NiAs-type CrSb (P63/mmc), (10-10) surface, 10.1 Å film by LDA -> vacuum work function 4.96 eV
γ-AlTi(110) surface (No. 123), thickness t = 12.0 Å by PBEsol -> vacuum work function 4.12 eV
HfCd, (110) film, about 9 Å thick ({100} on the underlying cubic axes), with Tl for the outermost Cd by PBEsol -> vacuum work function 4.05 eV
Ti₂BC(100) surface (No. 11), thickness t = 13.1 Å by rev-vdW-DF2 -> vacuum work function 3.47 eV